Computed values

| Compound | Symmetry | Case | Functional | Specific Sharvin conductance, (0001) plane [×10¹⁵ S/m²] | Specific Sharvin conductance, (10-10) plane [×10¹⁵ S/m²] | Specific Sharvin conductance, (11-20) plane [×10¹⁵ S/m²] | Specific Sharvin conductance, (10-11) plane [×10¹⁵ S/m²] |
|---|---|---|---|---|---|---|---|
| Sn3Zr5N | P63/mcm | crystal structure from r2SCAN | r2SCAN + spin-orbit coupling | 0.347 | 0.237 | 0.239 | 0.322 |